compound, case, functional, remark, result
the reaction HCOOH* → CHOH* + O* on Ru(0001) precovered with 0.6 cymene per nm², "1.59 nm² cell, cymene: p-cymene", optB88-vdW//rev-vdW-DF2, not checked against measurements; an adsorbed state may be short-lived, ΔE_rxn (species adsorbed separately) -0.54 eV
amorphous 1:1:2 indium-gallium-zinc oxide, "Ga atom (bonded to 4 O; 3.29 Å from the defect) at an O vacancy (charge 0; the missing O was bonded to 2 In and 2 Zn; nearest metals Zn at 1.6 Å, In at 1.9 Å, In at 2.4 Å, Zn at 2.6 Å and Ga at 3.3 Å)", HSE06 on r²SCAN geometries, such values missed their lab check; a learned potential made the glass, ⁷¹Ga NMR quadrupolar coupling parameter C_Q 11.8 MHz